FrLaS2 (P63/mmc) / PBEsol / energy of formation: -1.9 eV/atom
Al2LaSb (P4/mmm) / HSE06 / energy of formation: -0.5 eV/atom
CsKSb2O4 (C2) / PBEsol (remark: doubtful: it relaxed to a cell whose proportions differ from the given one's by over 8%) / energy of formation: -1.5 eV/atom
MgGeAsP (I212121) / PET-OMAD-S (machine-learned potential) / energy of formation: -0.3 eV/atom
ZnTi6As2 (P-62m) / AM05 / energy of formation: -0.6 eV/atom
BaSrAg2P2 (P-3m1) / r2SCAN+D4+SOC / energy of formation: -0.9 eV/atom
Sr3Ba3Te2Se4 (C2) / PBEsol / energy of formation: -1.9 eV/atom
Ga4MgSr (P-6m2) / rMS-RPBEl / energy of formation: -0.3 eV/atom
NaPSSe2 (Immm) / r2SCAN / energy of formation: -0.5 eV/atom
GaAgRbF6 (C2) / LDA / energy of formation: -2.4 eV/atom
GaHf2Si3 (R-3m) / HSE06 (remark: doubtful: it includes the strain energy of another functional's geometry) / energy of formation: -0.1 eV/atom
Pt4Ti3 (I4/mmm) / r2SCAN+rVV10 / energy of formation: -0.9 eV/atom
AgZnPd4Pt4 (C2/m) / vdW-DF2 (remark: doubtful: it includes the strain energy of another functional's geometry) / energy of formation: 0.0 eV/atom
ordered Mg0.5Cd0.5S0.5Se0.5 (P4/mmm) / revTPSS / energy of formation: -1.0 eV/atom
HfCaSi2O7 (C2) / LDA (remark: doubtful: it includes the strain energy of another functional's geometry) / energy of formation: -3.5 eV/atom
In3Ti4 (P6/mmm) / RPA@r2SCAN / energy of formation: 0.0 eV/atom
SnLa3 (I4/mmm) / r2SCAN / energy of formation: -0.5 eV/atom
CsKS (R-3m) / PBEsol / energy of formation: -1.1 eV/atom
ordered GaP0.6Sb0.4 (Imm2) / PBEsol / energy of formation: -0.2 eV/atom
La2In3Sn (Cm) / PET-OMAD-S (machine-learned potential) / energy of formation: -0.6 eV/atom
ordered Mo0.75W0.25C (Cm) / r2SCAN / energy of formation: 0.2 eV/atom
MgHfIrRh (F-43m) / SevenNet-l3i5 (machine-learned potential) / energy of formation: -0.9 eV/atom
In6N4PAs (P3m1) / HSE06 (remark: doubtful: it includes the strain energy of another functional's geometry) / energy of formation: 0.1 eV/atom
Ti3NbSi4 (Pmm2) / LDA (remark: doubtful: it includes the strain energy of another functional's geometry) / energy of formation: -0.5 eV/atom
WNbTiN3 (P-6) / RPA@r2SCAN / energy of formation: -1.1 eV/atom
PdBaP (P-6m2) / r2SCAN / energy of formation: -1.1 eV/atom
ZnAg2Ca3 (Cmmm) / r2SCAN / energy of formation: -0.3 eV/atom
AgCa2Si (Fm-3m) / TM / energy of formation: -0.3 eV/atom
ordered Hf0.75Zr0.25AuAl (Imm2) / HSE06 / energy of formation: -0.6 eV/atom
ordered TiIn0.5Al0.5 (P4/mmm) / PBEsol / energy of formation: -0.3 eV/atom
Zn3SrS4 (P4/mmm) / r2SCAN+D3(BJ) / energy of formation: -1.0 eV/atom
ZnCoPb2O2Se2 (P3m1) / r2SCAN (remark: not the ground state) / energy of formation: -0.9 eV/atom